According to AM05, Cu2AgTaSSe3 [Cm] (remark: doubtful: it includes the strain energy of another functional's geometry) has an Ag3TaSSe3–Cu3TaSSe3 mixing energy (R3m endmembers as reference) of -7.130 meV per atom.